{"formula": "Li3 O3 Sc1", "sg": "R-3", "case": "oxygen vacancy", "xc": "r2SCAN, against HSE06's band edges", "O vacancy's donor level below the conduction-band bottom [eV]": 2.45, "defect's deepest level, from the nearer band edge [eV]": 2.81, "defect's acceptor level, above the valence-band top [eV]": 5.84}
{"formula": "pyrite-type zinc peroxide", "xc": "r2SCANh", "calculated least direct gap [eV]": 4.20, "density [g/cm³]": 5.64, "energy above competing phases [meV/atom]": 225, "experiment": "density = 5.6 g/cm³ (cubic, X-ray density, Z = 4)"}
{"formula": "Cd1 Ni2 O4", "sg": "I41/amd", "xc": "r2SCAN+U+rVV10", "bulk modulus [GPa]": 159}
{"formula": "ordered CuGa0.5Al0.5Se2", "sg": "I-4", "xc": "r2SCAN meta-GGA", "volume [Å³ per atom]": 21.7}
{"formula": "rhenium dioxide trifluoride (ReO2F3)", "sg": "Cmce", "case": "(112) facet", "xc": "r2SCAN+rVV10", "surface energy [J/m²]": 0.12}
{"formula": "B4 Hf1 Ta2 (100) surface", "sg": "Immm", "xc": "r2SCAN meta-GGA", "work function [eV]": 4.05}
{"formula": "CaPd4P3", "sg": "P4/mmm", "xc": "r2SCAN meta-GGA", "density [g/cm³]": 7.19, "energy above competing phases [meV/atom]": 39, "cohesive energy [eV/atom]": 4.32, "states at Fermi level [per eV per atom]": 0.50}
{"formula": "Ni1 Sb3 Zr5 (10-10) surface", "sg": "P63/mcm", "case": "non-spin-polarized", "xc": "r2SCAN meta-GGA", "surface energy [J/m²]": 1.15}
{"formula": "α-ZrSi", "sg": "Pnma", "case": "dilute Zn solute", "xc": "r2SCAN meta-GGA", "heat of solution of Zn on Si's site [eV]": -0.35, "heat of solution of Zn on Si's site at saturation [eV]": -0.15, "change of volume by one atom of Zn on Si's site [Å³]": 2.5, "binding energy of Zn on Si's site with a vacancy [eV]": -0.49}
{"formula": "Cu1 Ho1 Pb1 Se3", "sg": "Pnma", "xc": "r2SCAN meta-GGA", "remark": "4f moments left out", "net moment [μB per atom]": 0.00}
{"formula": "ordered Mg0.5Hg0.25Zn0.25S", "sg": "I-42m", "xc": "r2SCAN meta-GGA", "electronic permittivity by r2SCAN": 5.08}
{"formula": "Mg7 N6 Si1", "sg": "Ibam", "case": "neutral nitrogen vacancy", "xc": "r2SCAN meta-GGA", "remark": "unsure", "change of the net moment by a vacancy [μB]": 0.00}
{"formula": "Gd3 O6 Y1", "sg": "R-3", "xc": "r2SCAN+U ΔSCF, scaled to measurement", "estimated energy of Ce³⁺'s lowest 4f-5d absorption [eV]": 3.16}
{"formula": "La1 Na1 Sn1", "sg": "P63/mmc", "xc": "r2SCAN meta-GGA", "energy of formation [eV per atom]": -0.67}
{"formula": "spinel MnFe2O4", "sg": "Fd-3m", "case": "(310) surface", "xc": "r2SCAN+U", "surface energy [J/m²]": 1.44}
{"formula": "copper magnesium tin sulfide (Cu2MgSnS4)", "sg": "I-4", "xc": "r2SCAN meta-GGA", "energy of formation [eV per atom]": -0.73}
{"formula": "wurtzite GaN", "sg": "P63mc", "case": "Co on Ga's site", "xc": "r2SCAN, against HSE06's band edges", "defect's donor level, below the conduction-band bottom [eV]": 2.50, "defect's acceptor level, above the valence-band top [eV]": 1.80, "defect's deepest level, from the nearer band edge [eV]": 1.40}
{"formula": "fcc copper", "case": "non-spin-polarized", "xc": "r2SCAN meta-GGA", "density [g/cm³]": 9.25, "cohesive energy [eV/atom]": 3.89, "states at Fermi level [per eV per atom]": 0.284, "experiment": "Cu (Fm-3m): density = 8900 kg/m³ (300 K); Cu (fcc, Fm-3m): cohesive energy = 3.49 eV per atom"}
{"formula": "Ba2ZnTeO6", "sg": "Fm-3m", "case": "(110) surface", "xc": "DFT (PBEsol)", "surface energy [J/m²]": 0.97}
{"formula": "Ga1 Ge1 Na1 S4", "sg": "P21/c", "xc": "r2SCAN+rVV10", "energy of formation [eV per atom]": -0.81}
{"formula": "rock-salt ZnO", "sg": "Fm-3m", "case": "interstitial Au", "xc": "r2SCAN, against HSE06's band edges", "defect's donor level, below the conduction-band bottom [eV]": 0.11, "defect's deepest level, from the nearer band edge [eV]": 0.11}
{"formula": "Na4 Se4 Si1", "sg": "Pnma", "xc": "r2SCAN meta-GGA", "energy of formation [eV per atom]": -1.14}
{"formula": "Ga3 Pd1 Sr1", "sg": "Cmcm", "xc": "DFT (PBEsol)", "mean surface energy of the equilibrium shape [J/m²]": 1.02, "share of the equilibrium shape on its main form of face [%]": 26, "flatness of the equilibrium shape": 1.013, "elongation of the equilibrium shape": 1.01, "sphericity of the equilibrium shape": 0.96, "formation energy of a 5 nm particle [eV per atom]": -0.479}
{"formula": "Cu1 In2 P1 Se2", "sg": "I-4m2", "xc": "r2SCAN+rVV10", "volume [Å³ per atom]": 24.6}